Computed values

Crystal, Space group, Theory, Remark, Average electron effective mass [m₀]
Ba2BiSbO2Te3, Cm, r2SCAN-L, -, 0.30
AgMnInSe3, P1, PBEsol, doubtful: the gap is so narrow that the bands may be inverted, 0.09
BeZnS2, P3m1, r2SCAN, -, 0.47
Sr2CdSe3, Immm, LDA, -, 0.16
LaYTa2O8, P2, MGGAC, -, 1.71
Mg2CdP2, P3m1, TASK, -, 0.30
SrZnSi2N4, I-4, vdW-DF, -, 0.35
TiSn2S5Se, P3m1, mTASK, -, 0.94